DFT results

r2SCAN gives MnCu2Ge [Cmcm] a ΔHf of -0.1 eV per atom.
r2SCAN gives Hf₆MnVN₂ [Amm2, No. 38] a ΔHf of -0.8 eV per atom.
r2SCAN gives Pb₂Sn₂HgS₅ [Cm, No. 8] a ΔHf of -0.5 eV per atom.
HSE06 predicts that YIn₆ [P4/nbm, No. 125] (remark: doubtful: it includes the strain energy of another functional's geometry) has a ΔHf of -0.2 eV per atom.
PBEsol gives Cu2InAlS4 [I-42m] a ΔHf of -0.7 eV per atom.
rev-vdW-DF2 gives ZrTe3 [P21/m] a ΔHf of -0.7 eV per atom.
LDA gives Y8FeGa2 [C2/m] (remark: doubtful: it includes the strain energy of another functional's geometry) a ΔHf of -0.2 eV per atom.
HSE06 gives NbW₂Mo₄ [I4mm, No. 107] (remark: doubtful: it includes the strain energy of another functional's geometry) a ΔHf of -0.1 eV per atom.